Within WC, Ge$_{2}$Sn$_{4}$Se$_{5}$Te (P3m1, #156) (-1.5% (11$\bar{2}$0) biaxial strain) is found to have a theoretical smallest direct gap of 0.272 eV.
Within SCAN, Sn$_{8}$Ni$_{2}$AuPd (I4/mmm, #139) is found to have a theoretical band gap of 0.00 eV.